{"compound": "Na2ZnSnS4", "space_group": "I-42m", "method": "LDA", "remark": "doubtful", "reciprocal of the direction-averaged inverse hole effective mass [mₑ]": 1.507}
{"compound": "CdCu2I4", "space_group": "#42", "method": "GFN1-xTB (tight binding)", "reciprocal of the direction-averaged inverse hole effective mass [mₑ]": 0.856}
{"compound": "CoO4V", "space_group": "#12", "method": "r2SCAN+rVV10", "remark": "doubtful", "reciprocal of the direction-averaged inverse hole effective mass [mₑ]": 1.154}
{"compound": "LiAuHg4In2S8", "space_group": "Pm", "method": "PBEsol", "reciprocal of the direction-averaged inverse hole effective mass [mₑ]": 1.941, "Hill-averaged shear modulus GH [GPa]": 14.45, "polycrystalline Young's modulus (Hill) [GPa]": 39.10, "maximum zone-centre phonon frequency ω_max of the modelled cell [cm^-1]": 368.7, "Poisson's ratio (Voigt–Reuss–Hill average)": 0.353, "polycrystalline longitudinal sound velocity [km s⁻¹]": 3.150}
{"compound": "ordered InSe0.5S0.5", "space_group": "#44", "system": "sheet, N = 2 layers", "method": "rVV10", "remark": "doubtful", "reciprocal of the direction-averaged inverse hole effective mass [mₑ]": 2.249}
{"compound": "ordered ZnS0.8Se0.2", "space_group": "#82", "method": "PBEsol", "reciprocal of the direction-averaged inverse hole effective mass [mₑ]": 0.330}
{"compound": "Rb4AuBr2Cl", "space_group": "P2/m", "method": "r2SCAN", "remark": "doubtful", "reciprocal of the direction-averaged inverse hole effective mass [mₑ]": 2.358}
{"compound": "FGeSr", "space_group": "#12", "method": "r2SCAN", "reciprocal of the direction-averaged inverse hole effective mass [mₑ]": 0.870}
{"compound": "AgCd4CuGa2Se8", "space_group": "#6", "method": "r2SCAN", "reciprocal of the direction-averaged inverse hole effective mass [mₑ]": 0.315, "energy relative to the composition-weighted average of AgCd2GaSe4 and CuCd2GaSe4 in their Pmn21 forms [meV atom⁻¹]": 3.226}
{"compound": "Na5O4PTe", "space_group": "#129", "method": "TASK", "remark": "doubtful", "reciprocal of the direction-averaged inverse hole effective mass [mₑ]": 2.079}
{"compound": "Tl2ZrBr6", "space_group": "C2/m", "method": "TM", "reciprocal of the direction-averaged inverse hole effective mass [mₑ]": 1.573}
{"compound": "SrCaZr2O6", "space_group": "Pmn21", "method": "r2SCAN", "remark": "doubtful", "reciprocal of the direction-averaged inverse hole effective mass [mₑ]": 3.743}